Calculations on interstitial O in amorphous InGaZnO4 (cooled at 270 K/ps) (charge -2, as an oxide ion, with O bonded to Ga at 1.88 Å, Zn at 2.00 Å, Zn at 2.05 Å, Ga at 2.11 Å) with r²SCAN (remark: a learned potential made the glass) yield a highest harmonic vibrational frequency of the defect atoms (host fixed) of 593 1/cm and a net charge on that O (Bader partitioning) of -1.32 e.
With r²SCAN, we obtain for O interstitial in 10:1:1 (In:Ga:Zn) amorphous In-Ga-Zn oxide (charge -2, as an oxide ion, with O bonded to Zn at 2.03 Å, In at 2.18 Å, In at 2.35 Å, In at 2.35 Å) (remark: a learned potential made the glass) a highest harmonic vibrational frequency of the defect atoms (host fixed) of 442 1/cm and a net charge on that O (Bader partitioning) of -1.30 e.